* 4H-silicon carbide (space group P6<sub>3</sub>mc), Al-Mg pair (Al<sub>Si</sub>–Mg<sub>Si</sub>), 4H polytype, charge 0, spin 3/2, on the hexagonal site of Si and the quasi-cubic site of Si, about Cs symmetry, nucleus: C with 3 Si at 1.85 Å and 1 Al at 1.99 Å, 3.03 Å from the atom with the most spin: HSE A<sub>iso</sub>(¹³C) 5.65 MHz, axial component b of the carbon-13 hyperfine tensor (A∥ = a + 2b) 2.48 MHz, atomic spin population (Voronoi partitioning) 0.071 electrons, l = 0 projected spin population in the atom's PAW sphere 0.004 electrons, p-orbital spin population in the atom's PAW sphere 0.041 electrons
* cubic carbon (space group Fd-3m), substitutional Ag, charge -1, spin 1, about C3v symmetry, nucleus: C with 4 C at 1.54 to 1.57 Å, 2.93 Å from the atom with the most spin, mean of 6 alike: r2SCAN on HSE06 geometries (remark: in a test radical the isotropic part was over 25% off the all-electron value) A<sub>iso</sub>(¹³C) 4.69 MHz, axial component b of the carbon-13 hyperfine tensor (A∥ = a + 2b) 0.64 MHz